Compound  System  Method  Remark  Result
amorphous SiO2 with 4.1 OH per 100 Å² of surface  reaction [CH3O3S]* + Hf(NMe2)4 → NMe2* + [CH3O3S]Hf(NMe2)3 (Hf(NMe2)4 = tetrakis(dimethylamido)hafnium) at a full inhibitor layer of methanesulfonic acid (bound by MeSO3H + OH* → CH3SO3* + H2O; 3.4 per nm²), surface cell area 1.45 nm², p = 10 Pa  transition-state theory on r2SCAN+rVV10  not checked against measurements; an unconfirmed saddle; one patch of a glass that a learned potential made; the slab has a lower form; with estimated vibrations  Arrhenius activation energy of the reaction from the adsorbed state (250 °C) 0.76 eV; log10 of the prefactor of the reaction from the adsorbed state in s⁻¹ (250 °C) 13.1; log10 of the rate constant of the reaction from the adsorbed state in s⁻¹ (250 °C) 5.8; log10 of the reverse rate constant in s⁻¹ (250 °C) -0.7; log10 of the reaction probability per collision (250 °C) -8.6
non-crystalline Si3N4 with 4.3 surface NH2 and 4.3 surface NH per square nanometer  reaction Ru(C6H6)(chd) → Ru(C6H6)* + chd (Ru(C6H6)(chd) = (benzene)(1,3-cyclohexadiene)ruthenium), surface cell area 1.16 nm², p = 10 Pa  transition-state theory on rev-vdW-DF2//r2SCAN+rVV10  this method missed its lab check on sticking probabilities; a lower path may exist; an upper limit; from a constrained structure, not a true saddle; its edge-sharing tetrahedra may be unusually reactive; one patch of a glass that a learned potential made; the slab has a lower form; with estimated vibrations  Arrhenius activation energy of the reaction from the adsorbed state (250 °C) 2.55 eV; log10 of the rate constant of the reaction from the adsorbed state in s⁻¹ (250 °C) -11.3; log10 of the reaction probability per collision (250 °C) -22.7